Calculations on SrLaMnNbO<sub>6</sub> (Pc, #7) with r2SCAN, at 300 K with vibrations yield an equilibrium volume at 300 K (r2SCAN + phonons) of 13.30 Å^3/atom.
Calculations on triclinic nickel metavanadate with DFT (r2SCAN) yield a formation energy of -2.2 eV atom⁻¹.